Simulation summary

HSE06 on r²SCAN geometries run on amorphous GaZnO_x (Ga/Zn = 1/1), metal atom (of those within 4 Å) whose 1s level changes most at interstitial H (charge +1) (remark: such values missed their lab check; a learned potential made the glass; some sites include a lasting rearrangement of the glass) finished: largest absolute ⁷¹Ga NQCC (C_Q) across 18 sites where that atom is Ga = 29.0 MHz, standard deviation (1σ) of the magnitude of the ⁷¹Ga quadrupolar coupling constant C_Q over 18 sites where that atom is Ga = 7.1 MHz, mean magnitude of the ⁷¹Ga quadrupole coupling constant C_Q over the 14 sites bonded to 4 O = 15.7 MHz, mean magnitude of the ⁷¹Ga quadrupole coupling constant C_Q over the 4 sites bonded to 5 O = 20.5 MHz
LAK on r²SCAN geometries run on amorphous 1:3:2 indium-gallium-zinc oxide, metal with a share of the trapped electrons at an O vacancy (charge 0) (remark: such values missed their lab check; a learned potential made the glass; some sites include a lasting rearrangement of the glass) finished: largest absolute ⁷¹Ga NQCC (C_Q) across 35 sites where that atom is Ga = 31.0 MHz, standard deviation (1σ) of the magnitude of the ⁷¹Ga quadrupolar coupling constant C_Q over 35 sites where that atom is Ga = 6.4 MHz, mean magnitude of the ⁷¹Ga quadrupole coupling constant C_Q over the 32 sites bonded to 3 O = 20.0 MHz, mean magnitude of the ⁷¹Ga quadrupole coupling constant C_Q over the 3 sites bonded to 4 O = 14.2 MHz
HSE06 on r²SCAN geometries run on amorphous In-Ga-Zn oxide (In:Ga:Zn = 2:1:2), metal with a share of the trapped electrons at interstitial H (charge -1; with two electrons trapped on metals) (remark: such values missed their lab check; a learned potential made the glass; some sites may ionize in a larger cell; most sites include a lasting rearrangement of the glass; most sites are probably less stable than at charge +1) finished: mean absolute ⁷¹Ga quadrupolar coupling constant C_Q over 4 sites where that atom is Ga = 16.1 MHz, lowest absolute value of e²qQ/h (C_Q) for ⁷¹Ga among 4 such sites occupied by gallium = 9.2 MHz, largest absolute ⁷¹Ga NQCC (C_Q) across 4 sites where that atom is Ga = 22.5 MHz, standard deviation (1σ) of the magnitude of the ⁷¹Ga quadrupolar coupling constant C_Q over 4 sites where that atom is Ga = 6.6 MHz
HSE06 on r²SCAN geometries run on amorphous 3:2:1 indium-gallium-zinc oxide, metal with a share of the trapped electrons at interstitial H (charge -1; with two electrons trapped on metals) (remark: such values missed their lab check; a learned potential made the glass; most sites may ionize in a larger cell; some sites aren't minima in HSE06; some sites include a lasting rearrangement of the glass; most sites are probably less stable than at charge +1) finished: mean absolute ⁷¹Ga quadrupolar coupling constant C_Q over 5 sites where that atom is Ga = 19.4 MHz, lowest absolute value of e²qQ/h (C_Q) for ⁷¹Ga among 5 such sites occupied by gallium = 9.5 MHz, largest absolute ⁷¹Ga NQCC (C_Q) across 5 sites where that atom is Ga = 25.3 MHz, standard deviation (1σ) of the magnitude of the ⁷¹Ga quadrupolar coupling constant C_Q over 5 sites where that atom is Ga = 6.3 MHz
LAK on r²SCAN geometries run on amorphous In-Ga-Zn oxide (In:Ga:Zn = 3:1:1), metal with a share of the trapped electrons at an O vacancy (charge 0) (remark: such values missed their lab check; a learned potential made the glass; some sites may ionize in a larger cell; some sites include a lasting rearrangement of the glass) finished: mean absolute ⁷¹Ga quadrupolar coupling constant C_Q over 11 sites where that atom is Ga = 17.1 MHz, lowest absolute value of e²qQ/h (C_Q) for ⁷¹Ga among 11 such sites occupied by gallium = 9.3 MHz, largest absolute ⁷¹Ga NQCC (C_Q) across 11 sites where that atom is Ga = 27.6 MHz, standard deviation (1σ) of the magnitude of the ⁷¹Ga quadrupolar coupling constant C_Q over 11 sites where that atom is Ga = 5.4 MHz, mean magnitude of the ⁷¹Ga quadrupole coupling constant C_Q over the 7 sites bonded to 3 O = 14.9 MHz, mean magnitude of the ⁷¹Ga quadrupole coupling constant C_Q over the 4 sites bonded to 4 O = 20.8 MHz
r2SCAN run on amorphous In-Ga-Zn oxide (In:Ga:Zn = 1:3:6), metal with a share of the trapped electrons at an O vacancy holding one H (charge -1; with two electrons trapped on metals) (remark: such values missed their lab check; a learned potential made the glass; some sites may ionize in a larger cell; some sites aren't minima in HSE06; some sites include a lasting rearrangement of the glass; most sites are probably less stable than at charge +1) finished: mean absolute ⁷¹Ga quadrupolar coupling constant C_Q over 23 sites where that atom is Ga = 19.7 MHz, lowest absolute value of e²qQ/h (C_Q) for ⁷¹Ga among 23 such sites occupied by gallium = 7.5 MHz, largest absolute ⁷¹Ga NQCC (C_Q) across 23 sites where that atom is Ga = 30.1 MHz, standard deviation (1σ) of the magnitude of the ⁷¹Ga quadrupolar coupling constant C_Q over 23 sites where that atom is Ga = 5.8 MHz
LAK on r²SCAN geometries run on amorphous InGaZnO4 quenched at 3 K/ps, metal with a share of the trapped electrons at interstitial H (charge -1; with two electrons trapped on metals) (remark: such values missed their lab check; a learned potential made the glass; some sites may ionize in a larger cell; most sites include a lasting rearrangement of the glass; most sites are probably less stable than at charge +1) finished: largest absolute ⁷¹Ga NQCC (C_Q) across 11 sites where that atom is Ga = 29.9 MHz, standard deviation (1σ) of the magnitude of the ⁷¹Ga quadrupolar coupling constant C_Q over 11 sites where that atom is Ga = 6.5 MHz